Simulation summary

- BaTe2O7 [C2/c]: DD-RSH-CAM with spin-orbit coupling computed Eg 3.61 eV
- V5Si4O13F2 [P1]: r²SCAN+rVV10 computed Eg 0.27 eV
- calcium yttrium oxide (Ca2Y2O5) [C2/m]: r2SCAN computed Eg 4.41 eV
- Sr-gehlenite (Sr2Al2SiO7) [P-421m]: HSE06 computed Eg 6.00 eV [measured: optical gap 5.72 eV (tetragonal, powder, host absorption edge, undoped, diffuse reflectance)]